First-principles data

SO2 (sulphur dioxide) (Aea2); SCAN+rVV10; formation energy: -1.19 eV/atom
Sr2PdPtSn6 (Amm2); r2SCAN+SOC (remark: doubtful: it includes the strain energy of another functional's geometry); formation energy: -0.61 eV/atom
La3RuZn2 (P4/mmm); OFR2; formation energy: -0.24 eV/atom
TaCu2 (P6/mmm); MACE-MPA-0 (machine-learned potential); formation energy: 0.04 eV/atom
Mg2CdZnO4 (P-4m2); r2SCAN; formation energy: -2.15 eV/atom
Ca2Cu2AsSb (P-6m2); LDA; formation energy: -0.76 eV/atom
NaGeP (P3m1); PET-OMat-S+D3(BJ) (machine-learned potential); formation energy: -0.31 eV/atom
GaAl6N4As3 (R3m); SevenNet-0 (machine-learned potential) (remark: doubtful: it relaxed to a cell whose proportions differ from the given one's by over 8%); formation energy: -0.56 eV/atom
Zn4Sb2IBr (I-4); PBEsol; formation energy: -0.25 eV/atom
Sn2Te3 (R-3m); RPA@r2SCAN; formation energy: -0.20 eV/atom
Al3PAsSb (P3m1); AM05 (remark: doubtful: it includes the strain energy of another functional's geometry); formation energy: -0.28 eV/atom
ScIr2Pb (Fm-3m); r2SCAN; formation energy: -0.34 eV/atom
Ni6Ga4MgAl (I4/mmm); r2SCAN; formation energy: -0.39 eV/atom
Sr2MgZr3N6 (C2/m); r2SCAN; formation energy: -1.55 eV/atom
TaVCSi (P-3m1); r2SCAN; formation energy: -0.57 eV/atom
Sr4Ir4AlSnSi2 (I4mm); LDA (remark: doubtful: it includes the strain energy of another functional's geometry); formation energy: -0.62 eV/atom